| Crystal | Symmetry | Functional | Remark | Result |
|---|---|---|---|---|
| W3HfN2 | P4mm | DFT (PBEsol) | without LO-TO splitting | highest optical phonon frequency at Γ 636 cm^-1 |
| Ni2LiIO6 | R3 | DFT (PBEsol) | - | average volume per atom 10.3 A^3/atom |